DFT results

BEEF-vdW run on Hf2Fe12P7 in P-6, Ta substituting for Hf (18-fold site), 1 in 4 finished: density of states within about 0.4 eV of the Fermi level = 0.752 states/eV per atom, spin polarisation near the Fermi level = 6.72 %, net spin moment of the cell = 2.671 μB, largest spin moment on one atom = 0.948 μB
r2SCAN+rVV10 run on Co₃Pt₄Ni in I4/mmm, neutral antisite Ni on the Co sublattice (next to 4 Ni and 8 Pt), periodic cell with 32 atoms finished: density of states within about 0.4 eV of the Fermi level = 0.841 states/eV per atom, spin polarisation near the Fermi level = -61.41 %, net spin moment of the cell = 33.33 μB, largest spin moment on one atom = 2.199 μB
HSE06 hybrid DFT run on CsNiBr₃ in P6₃/mmc, neutral missing Br atom, periodic cell with 30 atoms finished: theoretical widest gap near the Fermi level = 1.881 eV, theoretical gap between filled and empty levels = 0.870 eV, net spin moment of the cell = 11 μB, largest spin moment on one atom = 1.646 μB
r2SCAN+D3(BJ) run on monoclinic TaTe₂ in C2/m finished: bulk modulus = 41 GPa
r2SCAN meta-GGA run on CaMgN₁₂ in F222 finished: bulk modulus = 59 GPa
revTPSS run on Ba₂SnPbRh₂Ge₄ in Amm2 finished: density of states within about 0.4 eV of the Fermi level = 0.420 states/eV per atom
SevenNet-0 (machine-learned potential) run on In4P2AsSb in Pm, neutral Sb-on-In antisite (site 7 of 8), 32-atom cell, from the pure elements finished: defect formation energy = 0.89 eV
r2SCAN meta-GGA run on Mn₂Co₃Si in Cmmm, (010)-oriented surface, film thickness 17.9 Å finished: net moment = 1.62 μB per atom